Calculated properties

With DFT-PBEsol, we obtain for the (10-10) surface of wurtzite CdSe [P63mc] (7.4 Å film) an electron affinity χ of 4.4 eV. Experiment gives CdSe (P63mc) an electron affinity of 4.95 eV (approximate value).
With SCAN, we obtain for Cd₂P₃Cl(001) [C2/c] (film 11.3 angstroms in thickness) an electron affinity χ of 5.1 eV.
Calculations on the (001) surface of rutile GeO2 [P42/mnm] (7.3 Å film) with DFT-PBE yield an electron affinity χ of 6.6 eV.
Calculations on 3C-SiC(110) (15.4 Å thick hydrogen-passivated film) with DFT-PBEsol yield an electron affinity χ of 3.5 eV.
Calculations on the (110) surface of chalcopyrite AgInSe2 [I-42d] (4.4 Å film) with PBEsol+D3(BJ) yield an electron affinity χ of 4.2 eV.
Calculations on the (100) surface of HfZrO4 [P21] (10.1 Å film) with DFT (r2SCAN) yield an electron affinity χ of 3.5 eV.
With r²SCAN+rVV10, we obtain for the (110) surface of SnGe [F-43m] (8.8 Å film, hydrogen-capped) an electron affinity χ of 3.8 eV.
Calculations on the (11-20) surface of Ga2AlP2Sb [P3m1] (6.1 Å film) with DFT-PBE yield an electron affinity χ of 4.8 eV.
Calculations on BeMgO₂(112̄0) [P3m1] (film 9.1 angstroms in thickness) with DFT-PBE yield an electron affinity χ of 1.9 eV.
Calculations on the (10-10) surface of wurtzite AlN [P63mc] (16.2 Å film) with HSE06+D3(BJ)-ATM yield an electron affinity χ of 2.4 eV. In the lab, AlN (wurtzite, P63mc) shows an electron affinity of 1.9 eV (298 K).
With DFT (LDA), we obtain for cubic BaCl₂(111) [Fm3̄m] (film 8.4 angstroms in thickness) an electron affinity χ of 1.9 eV.
Calculations on a nanosheet of ordered WS₁.₅Se₀.₅ [Pm] (2L) with PBE+D3(BJ) (remark: doubtful) yield an electron affinity χ of 3.5 eV.
With hybrid DFT (HSE06), we obtain for a nanosheet of Pb₃SnI₈ an electron affinity χ of 3.6 eV.
Calculations on wurtzite AlAs(101̄0) [P6₃mc] (film 10.4 angstroms in thickness) with hybrid DFT (HSE06) yield an electron affinity χ of 3.5 eV. In the lab, AlAs (zincblende, F-43m) shows an electron affinity of 3.5 eV (298 K).
With PW91, we obtain for InGa₂N₃(100) [Cmc2₁] (film 10.0 angstroms in thickness) an electron affinity χ of 4.8 eV.
Calculations on ordered LiGa₀.₅Al₀.₅O₂(010) [C2/m] (film 5.8 angstroms in thickness) with HSE06@PBE yield an electron affinity χ of 2.8 eV.